Simulation summary

KCoO2 (space group I-42d); r2SCAN+U+rVV10; volumetric mass density 3.73 g/cm3; decomposition energy ΔEd (compound minus competing phases) 23 meV/atom [measured: KCoO2 (tetragonal, P4/nmm): density = 3.65 g/cm³ (powder, directly measured, not X-ray density)]
Ba(OH)2·H2O (space group #8); r2SCAN+rVV10; volumetric mass density 3.93 g/cm3; decomposition energy ΔEd (compound minus competing phases) 29 meV/atom; atomization energy per atom 4.14 eV atom⁻¹ [measured: Ba(OH)2(H2O) (phase not stated): density = 3.743 g/cm³ (298 K)]
SmScGe (space group I4/mmm); DFT (PBE); volumetric mass density 6.11 g/cm3; decomposition energy ΔEd (compound minus competing phases) -12 meV/atom; density of states at the Fermi level 0.91 per eV per atom
Pd3O2(P2O7) (space group #12); r2SCAN meta-GGA; volumetric mass density 3.97 g/cm3; atomization energy per atom 4.49 eV atom⁻¹; density of states at the Fermi level 0.188 per eV per atom
K2PbCl6 (potassium hexachloroplumbate) (space group #14); r2SCAN+rVV10; volumetric mass density 3.27 g/cm3; decomposition energy ΔEd (compound minus competing phases) -40 meV/atom; atomization energy per atom 3.02 eV atom⁻¹
Ca3Pu2Pb3 (space group #193); r2SCAN+rVV10; volumetric mass density 8.12 g/cm3; decomposition energy ΔEd (compound minus competing phases) 50 meV/atom; atomization energy per atom 3.47 eV atom⁻¹; density of states at the Fermi level 0.90 per eV per atom
MnTcO3 (space group R3c); r2SCAN+U+rVV10; volumetric mass density 6.08 g/cm3; decomposition energy ΔEd (compound minus competing phases) -6 meV/atom
NaSnF3 (sodium trifluorostannate) (space group #148); rev-vdW-DF2; volumetric mass density 3.39 g/cm3; decomposition energy ΔEd (compound minus competing phases) 27 meV/atom
NaZnP (space group #129); DFT (PBE); volumetric mass density 3.46 g/cm3; decomposition energy ΔEd (compound minus competing phases) 21 meV/atom; atomization energy per atom 2.31 eV atom⁻¹
ZnF2 (zinc difluoride) (space group #227); DFT (PBE); volumetric mass density 1.98 g/cm3; atomization energy per atom 3.34 eV atom⁻¹ [measured: ZnF2 (P42/mnm): cohesive energy = 244.8 kcal/mol (298 K, atomization enthalpy); ZnF2 (tetragonal, P42/mnm): density = 4.84 g/cm³]
gamma-Fe2WO6; r2SCAN+rVV10; volumetric mass density 6.95 g/cm3; decomposition energy ΔEd (compound minus competing phases) 12 meV/atom; atomization energy per atom 5.91 eV atom⁻¹
spinel silicon nitride; DFT (PBE); volumetric mass density 3.94 g/cm3; decomposition energy ΔEd (compound minus competing phases) 143 meV/atom; atomization energy per atom 5.89 eV atom⁻¹ [measured: density = 4.03 g/cm³ (γ, spinel); Si3N4 (α, P31c): cohesive energy = 3993.2 kJ/mol, or 5.9124 eV per atom]
ZrCo5 (space group #191); DFT (PBE); volumetric mass density 8.24 g/cm3; decomposition energy ΔEd (compound minus competing phases) 63 meV/atom; atomization energy per atom 5.34 eV atom⁻¹; density of states at the Fermi level 1.41 per eV per atom
ZrIr2H7 (space group #5); r2SCAN meta-GGA; volumetric mass density 7.88 g/cm3; decomposition energy ΔEd (compound minus competing phases) 93 meV/atom; atomization energy per atom 3.82 eV atom⁻¹
ThMnBiN (space group #129); r2SCAN+rVV10; volumetric mass density 9.70 g/cm3; atomization energy per atom 5.43 eV atom⁻¹
ZnMoO4 (zinc molybdate) (space group #227); r2SCAN meta-GGA; volumetric mass density 4.76 g/cm3; atomization energy per atom 4.98 eV atom⁻¹ [measured: ZnMoO4 (P-1): density = 4.34 g/cm³]
EuMoO4Br (space group #12); r2SCAN meta-GGA; volumetric mass density 4.90 g/cm3; decomposition energy ΔEd (compound minus competing phases) -31 meV/atom; atomization energy per atom 5.35 eV atom⁻¹
CsNaMn4P4 (space group P4/mmm); r2SCAN meta-GGA; volumetric mass density 4.05 g/cm3; decomposition energy ΔEd (compound minus competing phases) -3 meV/atom; atomization energy per atom 3.49 eV atom⁻¹; density of states at the Fermi level 0.20 per eV per atom
Sm4Mg13Ni4Cd3 (space group P2/m); r2SCAN meta-GGA; volumetric mass density 4.82 g/cm3; decomposition energy ΔEd (compound minus competing phases) 33 meV/atom; density of states at the Fermi level 0.54 per eV per atom
GdMg8 (space group #164); DFT (PBE); volumetric mass density 2.69 g/cm3; atomization energy per atom 1.75 eV atom⁻¹; density of states at the Fermi level 0.53 per eV per atom
Eu2O2(SO4) (europium oxysulfate) (space group #15); r2SCAN meta-GGA; volumetric mass density 6.41 g/cm3; decomposition energy ΔEd (compound minus competing phases) -75 meV/atom; atomization energy per atom 5.27 eV atom⁻¹; density of states at the Fermi level 0.11 per eV per atom
ScVH4 (space group #194); r2SCAN meta-GGA; volumetric mass density 3.55 g/cm3; decomposition energy ΔEd (compound minus competing phases) 114 meV/atom; atomization energy per atom 3.41 eV atom⁻¹; density of states at the Fermi level 0.22 per eV per atom
AgTe3I (space group #28); r2SCAN+rVV10; volumetric mass density 5.90 g/cm3; decomposition energy ΔEd (compound minus competing phases) 74 meV/atom; atomization energy per atom 2.47 eV atom⁻¹
KCu4AsTe (space group R3m); r2SCAN meta-GGA; volumetric mass density 6.08 g/cm3; decomposition energy ΔEd (compound minus competing phases) 78 meV/atom; atomization energy per atom 3.31 eV atom⁻¹; density of states at the Fermi level 0.179 per eV per atom